DFT results

Calculations on electron carriers in Rb3(B12H12)Br [R-3m, No. 166] with HSE06 + SOC yield a Seebeck coefficient at 600 K (doping 1e+18 per cm³) of -474 μV/K, a Seebeck coefficient at 600 K (doping 1e+19 per cm³) of -279 μV/K and a Seebeck coefficient at 600 K (doping 1e+20 per cm³) of -110 μV/K.